Calculated properties

PBEsol run on Na2Li2OSe (No. 160) finished: electron effective mass = 0.31 m_0